First-principles data

The (510) surface of Sc5O2 (space group C2/c) was studied in RPBE, where its adsorption energy of intact NH3 (RPBE) equals -0.65 eV.

A (100) slab of ordered Hf0.75Zr0.25C (space group Pm-3m) was studied in RPBE, where its adsorption energy of intact NH3 (RPBE) equals -0.51 eV.